First-principles data

bixbyite Y<sub>2</sub>O<sub>3</sub>, F<sub>O</sub>-F<sub>O</sub> associate, q = -1, S = 1/2, approximately C1 symmetry by PBEsol on HSE06 geometries -> net spin on all the F atoms 0.01 electrons, net spin on all the O atoms 0.34 electrons, net spin on all the Y atoms 0.66 electrons
conversion of adsorbed Ir(acac)(CO)<sub>2</sub> into Ir(CH<sub>3</sub>C(O)CC(CH<sub>3</sub>)O)(CO)<sub>2</sub>* and H* on Ir(211) pre-covered with 2.2 B atoms nm⁻², 1.82 nm² cell, acac: acetylacetonate by optB88-vdW//rev-vdW-DF2 (remark: the same calculation in rev-vdW-DF2 missed its lab check on clean surfaces' barriers; it binds differently on the clean surface) -> energy of the transition state less that on the clean surface, both relative to the gas 0.73 eV
amorphous phase of In-Ga-Zn-O with 1:2:1 cation stoichiometry, O atom (neighbours Ga at 1.81 Å (which has 4 O), In at 2.01 Å (5 O), Zn at 2.48 Å (5 O)), defect-free, melt-quenched sample 6, broadened by 1 eV, energy scale aligned to the experimental peak of ZnO by r2SCAN with half a core hole (remark: not checked against measurements; a learned potential made the glass) -> peak cross-section of the O K-edge absorption (1st of 3 peaks) 0.88 Mb, peak cross-section of the O K-edge absorption (2nd of 3 peaks) 1.05 Mb, peak cross-section of the O K-edge absorption (3rd of 3 peaks) 0.46 Mb
α-Al<sub>2</sub>O<sub>3</sub>, Si<sub>Al</sub>-Si<sub>Al</sub> associate, charge +1, spin 1/2, about C1 symmetry, nucleus: O with 1 Si at 1.70 Å and 2 Al at 1.85 to 1.96 Å, 2.45 Å from the atom with the most spin by DD-PBE0 on HSE06 geometries (remark: this charge is never the stable one; the sign means little, as η is near 1) -> quadrupole coupling eQVzz/h of ¹⁷O 4.21 MHz
gaseous GeCl(OEt), name: chloro(ethoxo)germanium by G0W0@ωB97X-D3(BJ)//ωB97X-D3(BJ) -> binding energy of occupied level 1 (counted from the highest, with levels of like energy grouped) 10.3 eV, binding energy of occupied level 2 (counted from the highest, with levels of like energy grouped) 11.0 eV, binding energy of occupied level 3 (counted from the highest, with levels of like energy grouped) 11.3 eV, binding energy of occupied level 4 (counted from the highest, with levels of like energy grouped) 11.7 eV, binding energy of occupied level 5 (counted from the highest, with levels of like energy grouped) 11.9 eV, binding energy of occupied level 6 (counted from the highest, with levels of like energy grouped) 13.7 eV
amorphous SiO2 with one OH group to six Si (modelled as Si36O75H6), reaction Si-OH + HBr → Si-Br + H2O of one molecule with one Si-OH bond, lowest found in a search over such bonds by rev-vdW-DF2 on r2SCAN+rVV10 geometries (remark: barely checked against measurements; the glass is a bond-switching model; probably about 0.2 eV too low, to judge by coupled cluster on molecules) -> transition-state energy (relative to the free gas and the empty glass) 0.62 eV
zinc-blende GaAs, Ir<sub>Ga</sub> center, charge +2, atom: As with 1 Ir at 2.37 Å and 3 Ga at 2.52 Å, 2.4 Å from the defect by r2SCAN ΔSCF (remark: such values missed their lab check; one k-point can split like atoms by about 0.3 eV) -> initial-state part of the As 3d shift (relative to the perfect crystal) 0.96 eV
amorphous In-Zn mixed oxide with a molar In-to-Zn ratio of 1:2, In atom (bonded to 5 O at 2.11 to 2.25 Å), sample 3, generated by quenching, no defect introduced by HSE06 on r2SCAN geometries (remark: such values missed their lab check, which had only other elements; a learned potential made the glass) -> quadrupole coupling C_Q of ¹¹⁵In -171 MHz
amorphous Al<sub>2</sub>O<sub>3</sub> film on amorphous InGaZnO<sub>4</sub>, Ga vacancy with added 2 H (charge -1; 2.3 Å into the amorphous InGaZnO4 from the interface; nearest its centre are Zn at 1.1 Å, O at 2.0 Å and O at 2.0 Å) in a stack by PBEsol on HSE06 geometries (remark: atoms' shifts narrowly missed their lab check; one small model of the interface; includes a wider rearrangement of the stack; an unsure alignment; the passivant doesn't stay bonded at the defect) -> initial-state O 1s binding-energy shift caused by the defect (one atom 2.7 Å from the defect's centre) 0.11 eV, initial-state O 1s binding-energy shift caused by the defect (one atom 3.0 Å from the defect's centre) 0.20 eV, initial-state Ga 2p binding-energy shift caused by the defect (one atom 3.1 Å from the defect's centre) 0.69 eV, initial-state O 1s binding-energy shift caused by the defect (one atom 3.2 Å from the defect's centre) -0.76 eV, initial-state O 1s binding-energy shift caused by the defect (one atom 3.5 Å from the defect's centre) -1.18 eV, initial-state In 3d binding-energy shift caused by the defect (one atom 3.6 Å from the defect's centre) -0.22 eV
Ge(100)-(2×1) with one SH and one H per dimer, all SH on the same side of the dimer row, reaction S-H* + Ti(NMe2)4 → S-Ti(NMe2)3* + HNMe2 (first ligand exchange), surface cell area 1.28 nm² by HSE06-D3(BJ)//r2SCAN+rVV10 (remark: r2SCAN+rVV10 missed its lab check on barriers; no saddle was found; the barrier from the intact adsorbed state is unknown) -> overall barrier (largest rise from any state to a later one, desorption included) 0.48 eV
clean (10-10) surface of AlN, Cl atom (in Cl4Ta; bonded to Ta) of reacted TaCl5 (split into Cl4Ta (on Al and N) and Cl (on Al)), adsorbate coverage of 1.08 per nm² by PBEsol ΔSCF on r2SCAN+rVV10 geometries (remark: its lab check passed, but had no case like this; other products may be lower) -> core-level Cl 2p3/2 binding energy (from the vacuum level of the adsorbate-free surface, calibrated to one measured line) 203.52 eV
amorphous phase of HfSiO<sub>4</sub>, reaction Hf-O + CH3OH → Hf-OCH3 + H-O of one molecule with one Hf-O bond, for one representative 2.02 Å Hf–O bond, attacked Hf coordinated by 6 O, leaving O by 3 Hf, at 113° and 147° to the breaking bond by r2SCAN+rVV10 (remark: a learned potential made the glass; other bonds change too) -> zero-point correction to the energy of the molecule beside the bond before it reacts (relative to the free gas and the empty glass) 0.14 eV
β-Si<sub>3</sub>N<sub>4</sub>(0001) surface with 6.0 NH<sub>2</sub>/nm² and 6.0 NH/nm², reaction N-SiH2(NHtBu)* + H → N-SiH(NHtBu)* + H2 (hydrogen abstraction by a radical; following N-H* + SiH2(NHtBu)2 → N-SiH2(NHtBu)* + tBuNH2; the grafted Si is bonded to one NH of the surface), 1.50 nm² surface cell by r2SCAN+rVV10 -> H-H distance at the transition state (a bond that the reaction forms) 1.90 Å, Si-H distance at the transition state (a bond that the reaction breaks) 1.51 Å
Mo(CH<sub>2</sub>CHCHCH<sub>2</sub>)<sub>3</sub>* + O* -> Mo(CH<sub>2</sub>CHCHCH<sub>2</sub>)<sub>2</sub>(CH<sub>2</sub>CHCCH<sub>2</sub>)* + OH* on Mo (110) by rev-vdW-DF2 (remark: this method missed its lab check; the barrier may be far too high, as the path may not begin at the reactant's lowest pose) -> activation barrier from the separately adsorbed reactants 2.41 eV
aqueous half-reaction [WO3F(OH)]²⁻ + H2O + e⁻ ⇌ [WO2F(OH)3]³⁻ by ωB97M-V/C-PCM//B3LYP-D4 with no outer waters and a literature proton hydration energy (remark: the same calculation in ωB97M-V/SMD missed its lab check) -> standard reduction potential vs SHE -2.64 V
I-covered Rh(111) at a coverage of 5.4 I atoms/nm², starting from the clean surface, removal of one surface atom as RhI3(g), surface unit cell of 0.75 nm² by r2SCAN+rVV10 (remark: not checked against measurements; an upper bound; r2SCAN+rVV10's magnetism here may be an artefact) -> removal energy (at the easiest site found, with any ligands taken from the surface) 9.64 eV
otherwise clean InAs(111)B-2×2, reaction CH3* → CH3(g) (desorption of a radical) at a surface As adatom, with a bare neighbouring As atom, 1.92 nm² surface cell by HSE06-D3(BJ)//r2SCAN+rVV10 (remark: not checked against measurements) -> desorption energy 1.01 eV
the reaction CH3OH* → CH3O* + H* on Ru(0001) precovered with 5.9 CH3 per nm², 1.02 nm² cell by rev-vdW-DF2 (remark: this method missed its lab check on clean surfaces' barriers; any barrier to entering the layer is left out) -> energy of the transition state relative to the gas-phase reactant 0.08 eV
the gas-phase dissociative electron attachment e⁻ + HfCl3(hmds) → HfCl2(hmds) + Cl⁻, hmds: bis(trimethylsilyl)amido by r2SCAN-D4//ωB97X-D3(BJ) (remark: not checked against measurements) -> thermochemical threshold energy at 0 K 1.66 eV
NbSi<sub>2</sub> (space group P6<sub>2</sub>22), germanium interstitial migration by r²SCAN -> magnetic moment of Ge (at the transition state) 0 μB, relaxation volume (at the transition state) 19.5 Å³, shortest Ge-Si distance (at the transition state) 2.31 Å, shortest Ge-Nb distance (at the transition state) 2.52 Å
the aqueous cleavage of the B-O bond of B(OH)2-OSi(OH)3 (a cluster model of borosilicate glass) by H3PO4 with H3O⁺, 3 further explicit waters, etchant at 1 mol/L, its parts already together, associative path by ωB97M-V/SMD//B3LYP-D4 (remark: this method missed its lab check) -> gas-phase electronic part of the Gibbs energy barrier at 25 °C -53.9 kJ/mol, continuum solvation part of the Gibbs energy barrier at 25 °C 34.4 kJ/mol, zero-point part of the Gibbs energy barrier at 25 °C 18.2 kJ/mol, thermal enthalpy part of the Gibbs energy barrier at 25 °C -4.9 kJ/mol
amorphous In-Ga mixed oxide with a molar In-to-Ga ratio of 1:2, Ga atom (with a share of the trapped electrons; neighbours O at 1.82, 1.98 and 1.99 Å; nearest metal Ga at 2.42 Å; 1.44 Å from the defect) at an O vacancy (charge 0; the missing O was bonded to 3 Ga; nearest metals Ga at 1.4 Å, Ga at 1.6 Å, Ga at 2.3 Å, In at 3.2 Å and In at 3.7 Å) by r2SCAN ΔSCF (remark: not checked against measurements; a learned potential made the glass; includes a lasting rearrangement of the glass) -> core-level Ga 2p binding-energy shift (relative to its element's mean in the defect-free film) -0.60 eV
clean Cu(111) surface, C atom (in C4FeO4; bonded to O and Fe, and to Cu of the surface; one of 2 alike) of reacted Fe(CO)5 (split into C4FeO4 (on Cu) and CO (on Cu)), adsorbate coverage of 1.14 per nm² by PBEsol ΔSCF on r2SCAN+rVV10 geometries (remark: not checked against measurements; other products may be lower) -> core-level C 1s binding-energy shift (relative to C bonded to O and Fe in gaseous Fe(CO)5, a mean over 5 such atoms, after adding the adsorbate-free surface's work function) -3.13 eV
breaking of the Si-O bond in a cluster model of SiO<sub>2</sub>, Si(OH)<sub>2</sub>F-OSiH<sub>3</sub>, on reaction with HF<sub>2</sub>⁻ in the aqueous phase, 2 additional explicit water molecules, 1 M etchant, associative mechanism by ωB97M-V/SMD//B3LYP-D4 (remark: this method missed its lab check; rough, as its top isn't a saddle) -> gas-phase electronic part of the Gibbs energy barrier at 25 °C -89.9 kJ/mol, continuum solvation part of the Gibbs energy barrier at 25 °C 50.0 kJ/mol, zero-point part of the Gibbs energy barrier at 25 °C 14.7 kJ/mol, thermal enthalpy part of the Gibbs energy barrier at 25 °C -2.6 kJ/mol, entropic (-TΔS) part of the Gibbs energy barrier at 25 °C 56.6 kJ/mol